Simulation summary

When tetragonal TiWMo2Si8 (space group P4/mmm) is calculated with MS0, the volume is 13.5 Å³ per atom.

When Cu$_{2}$NiZrO$_{4}$ (copper nickel zirconium oxide) (space group P2/m) is calculated with PBEsol+SOC, the magnetic moment is 0.25 μB per atom.

When Ba$_{2}$SrAl$_{2}$As$_{4}$ (barium strontium aluminum arsenide) (space group C2/m) is calculated with OFR2, the theoretical smallest direct gap is 0.404 eV.

When the Mg-Hf-Ir-Ga compound MgHfIrGa (space group F-43m) is calculated with LDA, the volume is 15.5 Å³ per atom.

We ran HSE06 on Rb$_{2}$KTlI$_{4}$ (rubidium potassium thallium iodide) (space group P2/m) and found that its theoretical band gap is 4.28 eV.

We ran SG4 on LiCuSe (lithium copper selenide) (space group F-43m) and found that its formation energy is -0.61 eV per atom.

When PbScO$_{2}$F (space group P2$_{1}$/m) is calculated with SevenNet-0 (machine-learned potential), the bulk modulus is 31 GPa.

We ran HSE06 on rutile tin dioxide (space group P4$_{2}$/mnm) (+2.4% [100] uniaxial strain, lateral dimensions fixed) and found that its theoretical band gap is 2.62 eV. In experiments on unstrained SnO2 (rutile, P42/mnm), the band gap is 3.7 eV (0 K).

When the Mg-Sc-Pd-Zn compound Mg$_{5}$ScPd$_{3}$Zn$_{3}$ (space group Imm2) is calculated with HISS, the volume is 17.0 Å³ per atom.

When HfTeSe$_{2}$S$_{2}$ (space group P-1) is calculated with rVV10, the theoretical band gap is 0.67 eV.

We ran r2SCAN+D3(BJ)+SOC on HfWNbC3 (space group I4mm) and found that its density of states within about 0.2 eV of the Fermi level is 0.367 states/eV per atom.

We ran HSE06 on titanium orthosilicate (space group I-4) (+3% (001) biaxial strain) and found that its theoretical band gap is 5.65 eV.